Compound  Space group  Theory  Remark  E_form [eV/atom]
NiAg4  I4/m, tetragonal  WC  -  0.17
BaScSiF  P4/nmm  r2SCAN  -  -1.94
Li2AuCl  Fm-3m  PET-OMat-S (machine-learned potential)  -  -0.87
Ca2Ni3  P-3m1, trigonal  PBEsol  -  -0.12
Cs6Te2SeS  P3, trigonal  HSE06  doubtful: it includes the strain energy of another functional's geometry  -1.11
Mn3Co4Sn  I4/mmm, tetragonal  PBEsol  -  -0.03
NbW3Se7Te  P3m1, trigonal  HSE06+D3(BJ)  -  -0.64
RbSiH2  C2, monoclinic  MACE-MPA-0 (machine-learned potential)  -  -0.14
In2TiF6  C2/m, monoclinic  optB88-vdW  doubtful: it relaxed to a cell whose proportions differ from the given one's by over 8%  -2.97
K2TeS3  Cc  LDA  doubtful: it includes the strain energy of another functional's geometry  -0.81
In4Al2AsP5  P3m1, trigonal  WC  doubtful: it includes the strain energy of another functional's geometry  -0.30
Cs2BiOF5  I4mm  SevenNet-l3i5 (machine-learned potential)  -  -2.21